First-principles data

Task: estimate the DFT-r2SCAN result for the titanium tantalum nitride TiTa$_{3}$N$_{6}$ (space group No. 14).
Answer: net spin moment 0.0 μB/atom

Task: estimate the r²SCAN+rVV10 result for Sc3Se3S (space group C2/c).
Answer: E$_{f}$ -2.0 eV per atom

Q: What does DFT-r2SCAN give for intermetallic Y$_{3}$MgSn$_{2}$ (space group No. 71)?
A: The theoretical E$_{g}$ is 0.0 eV.

Task: estimate the r²SCAN+rVV10 result for GeSe$_{3}$ (space group No. 9).
Answer: E$_{f}$ -0.2 eV per atom

Task: estimate the DFT-r2SCAN result for the niobium rhenium cobalt boride Nb$_{2}$ReCoB$_{3}$ (space group No. 63).
Answer: E$_{f}$ -0.6 eV per atom

Q: What does r²SCAN+rVV10 give for the sodium mercury antimonide NaHgSb (space group No. 216)?
A: The E$_{f}$ is -0.3 eV per atom.

Task: estimate the DFT-r2SCAN result for the molybdenum cobalt silicide Mo$_{6}$Co$_{5}$Si$_{7}$ (space group No. 63).
Answer: cell volume per atom 12 Å3/atom

Task: estimate the DFT-r2SCAN result for intermetallic SrSn$_{4}$ (space group No. 166).
Answer: modulus of rigidity 24 GPa and Young's modulus 60 GPa

Q: What does DFT-r2SCAN give for the barium manganese oxide BaMnO$_{2}$ (space group No. 74)?
A: The E$_{f}$ is -2.3 eV per atom.

Q: What does r²SCAN+rVV10 give for the scandium manganese phosphide ScMn$_{3}$P$_{3}$ (space group No. 162)?
A: The E$_{f}$ is -0.8 eV per atom.

Q: What does DFT-r2SCAN give for intermetallic ScHfMnBe (space group No. 216)?
A: The largest local moment is 3.53 μ_B, the saturation magnetisation μ_0M_s is 0.41 T, the magnitude of the spin polarization at the Fermi level is 42 % and the energy change from FM to the most stable non-FM ordering is 148 meV per magnetic atom.

Task: estimate the DFT-r2SCAN result for the bismuth oxide Bi$_{2}$O$_{3}$ (space group No. 154).
Answer: r2SCAN electronic dielectric constant 4.21